Simulation summary

Within PBE+D3(BJ), the niobium tungsten molybdenum sulfide NbW$_2$MoS$_8$ (Pmm2) (+2% biaxial strain in the (010) plane) is found to have a DOS within ~0.4 eV of E$_F$ of 0.233 states/eV per atom, an energy difference ΔE with respect to the unstrained lattice of 11.22 meV atom⁻¹ and an average in-plane stress (σ$_{xx}$ + σ$_{yy}$)/2 (tensile > 0) of 5.158 GPa.
Within DFT-PBEsol, SrMgSi (P4/nmm) is found to have a mass per unit volume of 3.077 g/cm3, a mean nearest-neighbour (NN) spacing of 2.953 Å, a length of lattice vector a of 4.490 Å, a cell parameter along the c axis of 7.496 Å and a mean distance d$_{avg}$ of the 9 nearest atoms from the Sr site of 3.346 Å.
Within DFT-PBE, PbBaOS (R3m) is found to have a mean atomic volume of 25.1 Å³ per atom.
B2 AlCo was studied in DFT-r2SCAN (remark: without LO-TO splitting), where its highest optical phonon frequency at Γ equals 351 cm⁻¹.